Simulation summary

a single Al adatom at an A-type step on Al(111) with W in every other edge site was studied in PBEsol (remark: the adatom is metastable, as it's lower once it enters or rearranges the surface; probably depends on the cell's size; the added element's arrangement is assumed), where its energy at the lower step edge relative to the terrace equals -1.246 eV.
Within HISS + transition-state theory with r²SCAN prefactors, H_i in a-In-Ga-O (In:Ga = 1:2) (N = 180 atoms, sample 4) (remark: a learned potential made the glass; the activation energy is too high, to judge by measurements) is found to have a base-10 logarithm of the diffusivity prefactor D0 in cm²/s in the +1 charge state, 100–400 °C of -1.3.